Calculated properties

crystal; case; method; remark; result
Mo(C2H5)F4* → MoF4* + C2H5* on Mo(110); -; harmonic transition-state theory on r2SCAN+rVV10//rev-vdW-DF2; "the same calculation in rev-vdW-DF2 missed its lab check on barriers; DFT didn't follow the whole path"; "log10 of the forward rate constant in s⁻¹ at 200 °C 10.7; log10 of the forward rate constant in s⁻¹ at 300 °C 11.1; log10 of the forward rate constant in s⁻¹ at 400 °C 11.5; log10 of the site-normalized backward rate constant in s⁻¹ at unit coverages, 300 °C 3.7"
the reaction Ru(acac)3* + O* → Ru(acac)2* + CH3C(O)2CHC(CH3)O* on Ru(0001) precovered with 5.0 O per nm²; 1.59 nm² cell, acac: acetylacetonate; harmonic transition-state theory on optB88-vdW//rev-vdW-DF2; "the same calculation in rev-vdW-DF2 missed its lab check on clean surfaces' barriers; the barrier may be far too high, as the path may not begin at the reactant's lowest pose; the barrier may be too low, as DFT didn't follow the whole path; DFT didn't follow the whole path; may be too fast, as any rise to the separated fragments isn't counted"; "log10 of the forward rate coefficient in s⁻¹ per surface site at 200 °C, for unit coverages of the reactants -4.8; log10 of the forward rate coefficient in s⁻¹ per surface site at 300 °C, for unit coverages of the reactants -1.8; log10 of the forward rate coefficient in s⁻¹ per surface site at 400 °C, for unit coverages of the reactants 0.4"